1. α-In2Se3-type Al2SeTe2 monolayer ordered Se-Al-Te-Al-Te upward, relaxed from a polar start, fourfold metal below and sixfold above: r2SCAN+rVV10 (remark: not checked against measurements; another form is lower than the polar one) thickness between the outermost atomic planes 6.68 Å, middle-anion height above the mean metal plane 0.408 Å, out-of-plane 2D polarization (positive upward) -12.40 pC/m, electric potential of the vacuum above relative to the vacuum below -1.400 V